First-principles data

Formula; Space group; Case; Theory; Remark; ¹⁹⁵Pt dipolar hyperfine constant A_dip (A_∥ = A_iso + 2A_dip) [MHz]
MgO; Fm-3m; Pt on Mg's site, charge 0, spin 1, about Oh symmetry, nucleus: Pt with 6 O at 2.23 Å, part of the defect and with the most spin; DD-PBE0 on HSE06 geometries; "transition-metal guests' couplings missed their lab check; the orbital term is left out, and may be large"; 0.00
diamond cubic Si; Fd-3m, No. 227; pair made of a substitutional Pt impurity and an interstitial Li atom, charge 0, spin 1/2, about C1 symmetry, nucleus: Pt with 4 Si at 2.34 to 2.36 Å and 1 Li at 2.50 Å, part of the defect and with the most spin; r2SCAN on HSE06 geometries; "transition-metal guests' couplings missed their lab check; the ground state is unsure; the orbital term is left out, and may be large; in a test radical the isotropic part was over 25% off the all-electron value"; 244
4H-SiC; P63mc, No. 186; substitutional Pt on the Si site, 4H polytype, charge -2, spin 1, on the hexagonal site of Si, about C3v symmetry, nucleus: Pt with 4 C at 2.09 to 2.13 Å, part of the defect and with the most spin; r2SCAN on HSE06 geometries; "transition-metal guests' couplings missed their lab check; the ground state is unsure; the orbital term is left out, and may be large; in a test radical the isotropic part was over 25% off the all-electron value"; -150